First-principles data

Within DFT-r2SCAN, N at the Σ9 symmetric tilt GB in bcc W with boundary plane (114) and tilt axis [1-10] (interstitial, 1.17 solute atoms per nm²) is found to have a minimum N-W distance of 2.04 angstrom, a QTAIM (Bader) atomic charge of the N solute of -1.55 e and a Δδn (normal expansion, relative to clean GB) of 0.06 angstrom.